Calculated properties

Task: estimate the r2SCAN+D4 result for (S4Br2)(BBr3)2 (P1).
Answer: mass per unit volume 2.89 g/cm³ and E_compound − E_competing phases 40 meV atom⁻¹

Task: estimate the DFT (r2SCAN) result for HgHfF₆ (P6̄).
Answer: mass per unit volume 7.88 g/cm³, E_compound − E_competing phases 35 meV atom⁻¹ and atomization energy per atom 4.63 eV per atom

Task: estimate the DFT (r2SCAN) result for ThCuSi (P6₃/mmc).
Answer: mass per unit volume 8.85 g/cm³, E_compound − E_competing phases -59 meV atom⁻¹, atomization energy per atom 5.51 eV per atom and electronic density of states at the Fermi level N(EF) 0.81 per eV per atom

Task: estimate the r2SCAN+rVV10 result for Ba₂Mn₂Sb₂O (P6₃/mmc).
Answer: mass per unit volume 5.63 g/cm³, E_compound − E_competing phases -39 meV atom⁻¹ and atomization energy per atom 4.23 eV per atom

Q: What does DFT (PBE) give for yavapaiite-type BaGe(PO₄)₂ (C2/m)?
A: The mass per unit volume is 4.08 g/cm³, the E_compound − E_competing phases is -26 meV atom⁻¹ and the atomization energy per atom is 5.45 eV per atom.

Task: estimate the r2SCAN+rVV10 result for NdAuBi₂ (P4/nmm).
Answer: mass per unit volume 11.78 g/cm³, E_compound − E_competing phases 53 meV atom⁻¹ and electronic density of states at the Fermi level N(EF) 0.29 per eV per atom

Q: What does r2SCAN+rVV10 give for AuAt2Cl (Cm)?
A: The mass per unit volume is 7.80 g/cm³ and the E_compound − E_competing phases is 58 meV atom⁻¹.

Task: estimate the DFT (PBE) result for alpha-Li₂IrO₃ (C2/m).
Answer: mass per unit volume 7.60 g/cm³, E_compound − E_competing phases -47 meV atom⁻¹ and atomization energy per atom 4.72 eV per atom

Task: estimate the DFT (PBE) result for SmAuGe (P6₃mc).
Answer: mass per unit volume 10.48 g/cm³, E_compound − E_competing phases -84 meV atom⁻¹ and electronic density of states at the Fermi level N(EF) 0.18 per eV per atom

Task: estimate the r2SCAN+rVV10 result for AgBiP₂S₆ (P1̄).
Answer: mass per unit volume 4.33 g/cm³, E_compound − E_competing phases -26 meV atom⁻¹ and atomization energy per atom 3.48 eV per atom

Q: What does DFT (PBE) give for TlPd3O4 (Fm-3m)?
A: The mass per unit volume is 8.50 g/cm³, the E_compound − E_competing phases is -105 meV atom⁻¹ and the atomization energy per atom is 3.80 eV per atom.
When it is measured, the density is 8.83 g/cm³ (cubic, calculated from lattice constant, X-ray density).

Task: estimate the r2SCAN+rVV10 result for Rb₅Mo₆As₃S₃ (P6̄m2) (spin-paired calculation).
Answer: mass per unit volume 5.18 g/cm³, atomization energy per atom 4.03 eV per atom and electronic density of states at the Fermi level N(EF) 0.199 per eV per atom